Calculated properties

Formula	Symmetry	System	Theory	Remark	Result
polar orthorhombic (Pca21) ZrO2 with Sn on 6.25% of the cation sites	-	(001) film at 0% biaxial strain, one quasi-random Zr30Sn2O64 cell	r²SCAN+rVV10	-	volume per cation site 33.90 Å³; d_polar, anion average, referenced to fluorite sites 0.278 Å; in-plane film stress, averaged over the two in-plane directions (tensile > 0) 0.0 GPa
GeS2 (amorphous)	-	one Ne atom, at one cell's bottleneck, in a ring of 9 Ge and 9 S atoms, centred 2.63 Å from the nearest atom of the undisturbed glass, closest contact Ne to S 2.94 Å	transition-state theory on r²SCAN+rVV10	not checked against measurements; a learned potential made the glass; uncertain by an order of magnitude or more; a real film may be far more permeable	log_10 of the 25 °C dilute-gas permeability through that cell, expressed in mol s⁻¹ m⁻¹ Pa⁻¹ -14.9; log_10 of the 200 °C dilute-gas permeability through that cell, expressed in mol s⁻¹ m⁻¹ Pa⁻¹ -14.2; log_10 of the 400 °C dilute-gas permeability through that cell, expressed in mol s⁻¹ m⁻¹ Pa⁻¹ -13.9
polar Pca2_1 ZrO2(001) slab between the (110) faces of two molybdenum electrodes shorted together	-	8 cation planes thick, bcc Mo strained to fit the film, abrupt single-domain model, polarization counted from cubic fluorite, with 1/2 H added for each outermost cation at its top interface, polarized away from the top interface	LDA on r²SCAN+rVV10 geometries	the same calculation in HSE06 missed its lab check	Φn (P pointing away from the interface) 1.27 eV; Φn (P pointing toward the interface) 1.13 eV; depth of the valence-band maximum below the electrode Fermi level (P away from the interface) 2.53 eV; hole SBH at the interface on the head side of the polarization vector 2.67 eV
InGaZnO4 (amorphous, surface OH: 6.9 nm⁻²)	-	band of the scissor of SiH2 bonded to two O (one mode per cell) at the reacting site after the step O-SiH2(NHtBu)* + H2O → O-SiH2(OH)* + tBuNH2 (earlier: SiH2(NHtBu)2 binds at O-H and loses NHtBu as tBuNH2), 1.2 nm² surface cell	rev-vdW-DF2	such values missed their lab check in r2SCAN+rVV10; one small patch, and a learned potential made the glass; the product may have lower forms	ω_harm 935 cm^-1
VN	P-6m2, No. 187	Li hopping between interstitial positions	r2SCAN meta-GGA	not checked against measurements; a structure wasn't relaxed in its final electronic state	energy barrier for migration parallel to [001] 3.46 eV; upper limit on the migration energy for diffusion in all three dimensions 4.58 eV; solution energy at the highest saddle point, relative to bulk Li 6.78 eV
adsorbed Mn monomer on compressively strained Cu(100) (3%, biaxial)	-	-	r²SCAN+rVV10	not checked against measurements	lowest-barrier direction's hop activation energy 0.386 eV
wurtzite GaN	-	Be–Mn complex (Be_i–Mn_Ga), charge +2, Cs symmetry, local vibrational mode: the 7th highest of 7, in a phonon gap	r2SCAN meta-GGA	its lab check passed, but had no case like this	harmonic vibrational wavenumber 438 cm^-1; ν̃_harm (¹⁴N → ¹⁵N at an N 1.64 Å from the defect Be) 431 cm^-1
a-InZnO (In:Zn = 1:3)	-	In atom (bonded to 5 O at 2.10 to 2.20 Å), pristine structure from quench run 7	HSE06 on r²SCAN geometries	such values missed their lab check, which had only other elements; a learned potential made the glass	¹¹⁵In nuclear quadrupole coupling constant (C_Q) -89 MHz
fluorinated monoclinic ZrO2(-111) surface at a F coverage of 18.0 nm⁻²	-	ligand transfer F* + SiCl3(CH3) → Cl* + SiFCl2(CH3), which hands Cl to a top Zr atom (originally bonded to 5 F and 3 O), 1.33 nm² supercell	transition-state theory on RPBE//r²SCAN+rVV10	r2SCAN+rVV10 missed its lab check on barriers; a higher saddle may lie on the way; the starting site has a lower form; the surface is metastable, as it has a lower form	log10 of the reaction rate per free site (s⁻¹) from the gas at 1 Torr and 150 °C -27.1; log10 of the reaction rate per free site (s⁻¹) from the gas at 1 Torr and 250 °C -21.8; log10 of the reaction rate per free site (s⁻¹) from the gas at 1 Torr and 350 °C -18.3
adsorbed SiHCH3 on Ni–Si-terminated NiSi(010) (lattice constants ordered b < a < c)	-	-	rev-vdW-DF2	this method missed its lab check; some starts fell apart, so it may be short-lived	reaction energy to form it from the gases CH4, SiH4 and H2 -1.02 eV
a-In–Ga–Zn–O with cation ratio In:Ga:Zn = 2:1:3	-	Ga atom (bonded to 4 O; 3.11 Å from the defect) at an O vacancy holding one H (charge -1; as H on metal; the missing O was bonded to 3 In; nearest metals In at 2.1 Å, In at 2.6 Å, In at 2.6 Å, Ga at 2.6 Å and Ga at 3.1 Å)	r2SCAN meta-GGA	such values missed their lab check; a learned potential made the glass; the structure isn't a minimum in HSE06; it may ionize in a larger cell; metals trap two of the electrons, and in HSE06 such forms are almost never as stable as charge +1; the sign means little, as η is near 1	⁷¹Ga quadrupolar coupling constant C_Q 20.0 MHz; ηQ 0.91
the reaction WO2(C2H5)Cl* → WO2Cl* + C2H5* on W(110)	-	-	optB88-vdW//rev-vdW-DF2	this method puts whole depositions too far uphill	reaction energy for separately adsorbed reactants and products -0.34 eV
the aqueous cleavage of the Si-O bond of Si(CF3)(OH)2-OSiH3 (a cluster model of a low-k film or a silane's monolayer) by water	-	3 further explicit waters, in pure water, associative path	ωB97M-V/SMD//B3LYP-D4	this method missed its lab check	electronic energy of the pre-reaction complex with respect to the separated reactants -46.2 kJ/mol; ΔE_elec of TS1 (Si-O formation) vs. separated reactants -36.1 kJ/mol; ΔE_elec of the first intermediate (adduct) vs. separated reactants -42.8 kJ/mol; electronic energy of the second transition state (hydrogen transfer) with respect to the isolated reactants -23.6 kJ/mol; ΔE_elec of INT2 (adduct) vs. separated reactants -23.9 kJ/mol; TS3 electronic energy (H transfer, vs. free reactants) -18.3 kJ/mol
baddeleyite-type HfO2	-	O–Ti complex (O_i–Ti_Hf), charge -1, spin 1/2, about C1 symmetry, nucleus: O with 3 Hf at 2.04 to 2.15 Å, 2.53 Å from the atom with the most spin	DD-PBE0 on HSE06 geometries	this charge is never the stable one	isotropic part of the ¹⁷O hyperfine tensor -7.40 MHz; ¹⁷O anisotropic HFCC A_aniso (A∥ = A_iso + 2A_aniso) -5.82 MHz; CQ(¹⁷O) 0.98 MHz; Voronoi spin population of the atom 0.032 electrons
AuAl2	Fm-3m, No. 225	freestanding [110]-oriented nanowire, 1.49 nm in diameter,, wire stoichiometry Al27Au14, 41-atom 1D unit cell, axial current, 300 K, resolved by projection on spheres around the atoms	r2SCAN meta-GGA	partly reconstructed from the ideal cut	ballistic conductance projected onto the under-coordinated atoms, normalised to the total 65.0 %
near-interface O vacancy in a-SiO2/β-Ga2O3(-201)	-	3.7 Å into the β-Ga2O3 from interface 1, at a site bonded to 3 Ga, Fermi level at the VBM of β-Ga2O3, against O2 molecules	r2SCAN meta-GGA	one site in one model; not checked against measurements	formation energy (q = 0) 4.38 eV
a shorted capacitor of tetragonal (P4mm) KNbO3 (001) between Ni-ended NiAl(001) electrodes	-	16 cation planes thick, ending in NbO2 below and KO above, CsCl-type NiAl strained to fit the film, abrupt single-domain model, polarized toward the top interface, planes counted from the interface that the polarization points away from	r²SCAN+rVV10	not checked against measurements	PDOS of cation plane 13 at the Fermi level 0.029 per eV per cation; PDOS of cation plane 14 at the Fermi level 0.0014 per eV per cation; PDOS of cation plane 15 at the Fermi level 0.18 per eV per cation; PDOS of cation plane 16 at the Fermi level 0.027 per eV per cation
3.3 O atoms nm⁻² on initially bare Si0.5Ge0.5(100) with p(2×2) buckled dimers	-	removal of one surface atom as Si(g), 1.23 nm² supercell	rev-vdW-DF2//r²SCAN+rVV10	not checked against measurements; a rebuilt layer, which a real surface needn't reach; an upper bound; one random arrangement of the alloy	energy required for removal at the least strongly held site found, any ligands being taken from the surface 6.36 eV
diamond cubic Si	Fd-3m	interstitial F next to interstitial O, net spin 1 μB at charge 0 and 0 μB at charge -1, in a metastable form at charge -1	HSE06 hybrid DFT	one charge is never the lowest (negative U); one charge would lose its carrier to a band; such values missed their lab check	emission FWHM at 0 K for hole capture in charge state -1 0.15 eV
HfF4 (100)	-	reaction Hf(NH2)2* + 2 F* → Hf vacancy + HfF2(NH2)2(g) at a top Hf atom (originally bonded to 6 F), 1.52 nm² supercell	r²SCAN+rVV10	not checked against measurements	energy change on desorption of the etch product 4.40 eV
the reaction RuF5* + Si* → RuF4* + SiF* on Ru/Si-terminated CsCl-type RuSi(110) precovered with 14.4 Si per nm²	-	0.97 nm² cell	optB88-vdW//rev-vdW-DF2	the same calculation in rev-vdW-DF2 missed its lab check on clean surfaces' barriers; an adsorbed state may be short-lived; it may split as it lands; the surface itself rearranges; the barrier may be far too high, as the path may not begin at the reactant's lowest pose; the path may rise further; only an estimate, as no saddle converged	reaction barrier referenced to the separately adsorbed reactants 1.69 eV
fluorite CoSi2 Σ9 (221)[1-10] symmetric tilt grain boundary with Ru replacing Co	-	GB solute coverage = 0.79 atoms nm⁻²	PBEsol + Landauer transport	the same calculation in r2SCAN missed its lab check on pure metals' clean boundaries; may not be converged	RA_doped − RA_clean -0.1 fΩ m²; area-normalized resistance 1.80 fΩ m²; mean electron reflection probability 59.6 %; Landauer–Büttiker conductance per unit area 0.3312 ×10¹⁵ S/m²
Ge(001)(2×1)-H	-	band of the antisymmetric Ge-H stretch of GeH2 bonded to two Ge (2 modes per cell) at the reacting site before the step H* + H* → H2(g) (with both atoms from the first of two neighbouring top atoms that aren't dimerised (GeH-H and GeH-H); each site atom also has an outer H), 2.6 nm² surface cell	r²SCAN+rVV10	not checked against measurements	per-cell infrared absorption intensity for light polarized normal to the surface 19 km/mol
Ti(N(CH3)2)2Cl2 adsorbed on Al-terminated γ-TiAl(110) precovered with 3.7 CH3CH(CH2)CH3 per nm²	-	1.37 nm² cell	r²SCAN+rVV10//rev-vdW-DF2	the same calculation in rev-vdW-DF2 missed its lab check on clean surfaces; the surface itself rearranges; may include a further rebuilding of the surface; the slab's lower magnetic state isn't used; it binds differently on the clean surface	coverage-induced change in adsorption energy from the clean surface (positive if weaker) 1.94 eV
interstitial oxygen in amorphous indium gallium oxide (In:Ga = 1:5)	-	at a site where it rests at charge 0 as a peroxide ion, with O bonded to Ga at 1.86 Å, Ga at 2.35 Å, and O bonded to Ga at 2.04 Å, Ga at 2.19 Å, In at 2.32 Å	DD-PBE0	a learned potential made the glass; not checked against measurements, and a related check on crystals missed; one site in one model; includes a lasting rearrangement of the glass	(0/-2) CTL below the CBM 1.88 eV; (0/-2) CTL above the VBM 2.57 eV
NbC	Fm-3m, No. 225	Ag diffusing by the vacancy mechanism, substituting for C, as a complex with a vacant C site	HSE06 on r²SCAN geometries	not checked against measurements; a hybrid on so coarse a k-mesh is unreliable in a metal; activation energies built on it missed their lab check	barrier to long-range 3D migration 3.12 eV
gas-phase dissociative attachment (e + Mn(SiH3)(CO)5 → SiH3 + Mn(CO)5⁻)	-	-	r²SCAN-D4//ωB97X-D3(BJ)	not checked against measurements; the double hybrid and the other functionals disagree	thermochemical threshold Eth(0 K) -0.28 eV
interstitial O near the interface of Al2O3 on cation-terminated In0.5Ga0.5As(001)	-	0.7 Å into the In0.5Ga0.5As from interface 2, the lower cation-terminated (001) face of In0.5Ga0.5As against Al2O3, bonded to 1 As + 1 In at charge +2, bonded to 1 Al + 1 Ga + 1 In at charge -2, Fermi level at the VBM of In0.5Ga0.5As, against O2 molecules	HSE06 hybrid DFT	one site in one model; not checked against measurements	formation energy (q = +2) -0.22 eV; formation energy (q = +1) -0.75 eV; formation energy (q = 0) -1.20 eV
S occupying Cu sites at the (211) twin boundary of θ-CuAl2	-	Γ = 1/0.74 atoms/nm²	RPBE	not checked against measurements; the solute relaxes over 1 Å off that site	segregation energy from its most stable form, off the lattice sites beside an empty Cu site, in bulk CuAl2 (negative if bound) (most stable site) -0.46 eV
bimolecular gas-phase exchange WO(CH3)2F2 + Al(CH3)3 → WO(CH3)3F + Al(CH3)2F	-	-	ωB97X-D3(BJ)	-	W–F interatomic distance for the bond that reacts in the first reactant 1.86 Å; Mayer bond order of the reacting W-F bond in the first reactant 1.00; Hirshfeld atomic charge on tungsten in reactant 1 0.84 e; internuclear distance of the reacting Al–C bond in the second reactant 1.96 Å; Mayer bond order of the second reactant's reacting aluminum–carbon bond 1.05; aluminum partial charge in reactant 2 (Hirshfeld scheme) 0.59 e
amorphous Ni36Al54C10	-	melt-quenched	GGA-PBEsol	some light atoms bonded to each other; not fully relaxed; a learned potential made the glass	d_min(C–C) 1.34 Å; minimum C–Ni nearest-neighbour separation 1.82 Å; minimum C–Al nearest-neighbour separation 1.96 Å; d_min(Ni–Ni) 2.36 Å; minimum Ni–Al nearest-neighbour separation 2.20 Å; d_min(Al–Al) 2.51 Å
alpha-AlF3(11-20)	-	reaction Al* + F* + HBr(g) → AlBr* + HF(g) at a top Al atom (originally bonded to 5 F), 1.39 nm² supercell	HSE06-D3(BJ)//r²SCAN+rVV10	not checked against measurements	ligand uptake energy (negative = exothermic) 0.15 eV